We ran r²SCAN on Na2YSbTe4 [P2/m] and found that its hole effective mass m_h* harmonically averaged over directions is 0.326 m_e.
When Rb2HfClBr5 [I4mm] is calculated with GGA-PBEsol (remark: doubtful), the hole effective mass m_h* harmonically averaged over directions is 1.039 m_e.